Simulation summary

With transition-state theory on rev-vdW-DF2//r2SCAN+rVV10 (no better than guessing on published processes), we obtain for the initial uptake of bis(2,4-dimethylpentadienyl)ruthenium with no inhibitor on bare cubic TaN(100), distorted versus amorphous SiO2 with 4.1 OH per nm² (precursor at 10 Pa) (remark: this method missed its lab check on sticking probabilities; first steps on ideal surfaces, not a film's selectivity; one patch of a glass that a learned potential made; the slab has a lower form; this approach missed its lab check on selectivity; uptake on SiO2 is rough; uptake on TaN(100) may be too high) a log10 of the uptake rate on TaN(100) over that on SiO2 (150 °C) of 9.5, a log10 of the uptake rate on TaN(100) over that on SiO2 (250 °C) of 8.4 and a log10 of the uptake rate on TaN(100) over that on SiO2 (350 °C) of 7.9.